Within transition-state theory on optB88-vdW//r²SCAN+rVV10, the reaction [C2H3O2]* + MoCl5 → Cl* + [C2H3O2]MoCl4 at a full inhibitor layer of acetic acid (bound by AcOH + OH* → C2H3O2* + H2O; 0.7 per nm²) on model SiOCH: methylated a-SiO₂, 2.8 Si-CH₃ nm⁻², 1.4 OH nm⁻² (1.45 nm² cell, gas at 10 Pa) (remark: not checked against measurements; from a constrained structure, not a true saddle; one patch of a glass that a learned potential made; the slab may have a lower form; with estimated vibrations) is found to have a Arrhenius activation energy of the reaction from the adsorbed state (400 °C) of 1.10 eV, a log10 of the rate constant of the reaction from the adsorbed state in s⁻¹ (400 °C) of 3.6, a log10 of the reverse rate constant in s⁻¹ (400 °C) of 6.0 and a log10 of the reaction probability per collision (400 °C) of -9.2.
Within transition-state theory on optB88-vdW//r²SCAN+rVV10, the reaction O-H* + hexyne → O-(hexyne·H)* (hexyne = 3-hexyne) on amorphous TiO₂ surface bearing 4.1 OH groups per nm² (1.46 nm² cell, gas at 10 Pa) (remark: r2SCAN+rVV10 missed its lab check on sticking probabilities; one patch of a glass that a learned potential made; the saddle may be that of another motion) is found to have a Arrhenius activation energy of the reaction from the adsorbed state (250 °C) of 0.88 eV, a log10 of the rate constant of the reaction from the adsorbed state in s⁻¹ (250 °C) of 3.1, a log10 of the reverse rate constant in s⁻¹ (250 °C) of 3.4 and a log10 of the forward rate per site in s⁻¹, ignoring the reverse reaction (250 °C) of -0.1.
The reaction N-H* + MoCl5 → N-MoCl4* + HCl at a full inhibitor layer of pinacolborane (bound by HBpin + H* → BC6H12O2* + H2; 1.7 per nm²), less one molecule per cell, on amorphous Si₃N₄, surface groups: 4.3 NH₂/nm² + 4.3 NH/nm² (1.16 nm² cell, gas at 10 Pa) was studied in transition-state theory on r²SCAN+rVV10 (remark: not checked against measurements; its edge-sharing tetrahedra may be unusually reactive; one patch of a glass that a learned potential made; the slab has a lower form; with estimated vibrations), where its Arrhenius activation energy of the reaction from the adsorbed state (400 °C) equals 0.63 eV, its log10 of the prefactor of the reaction from the adsorbed state in s⁻¹ (400 °C) equals 13.2, its log10 of the rate constant of the reaction from the adsorbed state in s⁻¹ (400 °C) equals 8.5, its log10 of the reverse rate constant in s⁻¹ (400 °C) equals 10.0 and its log10 of the reaction probability per collision (400 °C) equals -0.1.
The reaction MoOF4 → MoF4* + O* at a full inhibitor layer of bis(dimethylamino)dimethylsilane (bound by SiMe2(NMe2)2 → SiC4H12N* + C2H6N*; 1.3 per nm²), less one molecule per cell, on bare W(110) (1.48 nm² cell, gas at 10 Pa) was studied in transition-state theory on rev-vdW-DF2//r²SCAN+rVV10 (remark: not checked against measurements; with estimated vibrations), where its Arrhenius activation energy of the reaction from the adsorbed state (400 °C) equals 0.11 eV, its log10 of the rate constant of the reaction from the adsorbed state in s⁻¹ (400 °C) equals 12.4, its log10 of the reverse rate constant in s⁻¹ (400 °C) equals 6.7 and its log10 of the reaction probability per collision (400 °C) equals 0.0.
The reaction HfCl4 → HfCl3* + Cl* at a full inhibitor layer of bis(dimethylamino)dimethylsilane (bound by SiMe2(NMe2)2 + H* → SiC4H12N* + C2H7N; 1.9 per nm²), less one molecule per cell, on disordered RuO2 layer on Ru(0001), with 3.8 OH per nm² (a model of ruthenium's native oxide) (1.57 nm² cell, gas at 10 Pa) was studied in transition-state theory on optB88-vdW//r²SCAN+rVV10 (remark: not checked against measurements; its electronic state is in doubt; one patch of a glass that a learned potential made; with estimated vibrations), where its Arrhenius activation energy of the reaction from the adsorbed state (250 °C) equals 0.07 eV, its log10 of the rate constant of the reaction from the adsorbed state in s⁻¹ (250 °C) equals 12.5, its log10 of the reverse rate constant in s⁻¹ (250 °C) equals 3.7 and its log10 of the reaction probability per collision (250 °C) equals 0.0.
Within transition-state theory on r²SCAN+rVV10, the reaction Si-H* + hexyne → Si-(hexyne·H)* (hexyne = 3-hexyne) on Si(100)-(2×1) with H-Si-Si-H surface dimers (one H per dimer atom) (1.18 nm² cell, gas at 10 Pa) (remark: this method missed its lab check on sticking probabilities; a higher saddle may lie on the way; an unconfirmed saddle) is found to have a Arrhenius activation energy of the reaction from the adsorbed state (250 °C) of 1.11 eV, a log10 of the prefactor of the reaction from the adsorbed state in s⁻¹ (250 °C) of 11.3, a log10 of the rate constant of the reaction from the adsorbed state in s⁻¹ (250 °C) of 0.6, a log10 of the reverse rate constant in s⁻¹ (250 °C) of -13.3 and a log10 of the reaction probability per collision (250 °C) of -13.2.
The reaction [C4H9S]* + Ru(PhEt)(Et-chd) → [C4H9S]Ru(PhEt)* + Et-chd (Ru(PhEt)(Et-chd) = (1-ethyl-1,4-cyclohexadiene)(ethylbenzene)ruthenium) at a full inhibitor layer of butanethiol (bound by BuSH → C4H9S* + ½ H2; 5.6 per nm²) on TiN(100) (clean surface) (1.78 nm² cell, gas at 10 Pa) was studied in transition-state theory on rev-vdW-DF2//r²SCAN+rVV10 (remark: not checked against measurements; from a constrained structure, not a true saddle; its electronic state is in doubt; the reference layer relaxed to a lower form; with estimated vibrations), where its Arrhenius activation energy of the reaction from the adsorbed state (250 °C) equals 6.86 eV, its log10 of the rate constant of the reaction from the adsorbed state in s⁻¹ (250 °C) equals -52.2 and its log10 of the reaction probability per collision (250 °C) equals -67.8.
Within transition-state theory on rev-vdW-DF2//r²SCAN+rVV10, the reaction GaMe3 → GaMe2* + Me* (GaMe3 = trimethylgallium) at a full inhibitor layer of butanethiol (bound by BuSH → C4H9S* + ½ H2; 5.9 per nm²), less one molecule per cell, on bare Mo(110) slab (1.54 nm² cell, gas at 10 Pa) (remark: not checked against measurements; from a constrained structure, not a true saddle; the top may be a constrained point on the way into the layer; with estimated vibrations) is found to have a Arrhenius activation energy of the reaction from the adsorbed state (250 °C) of 0.79 eV, a log10 of the rate constant of the reaction from the adsorbed state in s⁻¹ (250 °C) of 4.4, a log10 of the reverse rate constant in s⁻¹ (250 °C) of 3.4 and a log10 of the forward rate per site in s⁻¹, ignoring the reverse reaction (250 °C) of -5.0.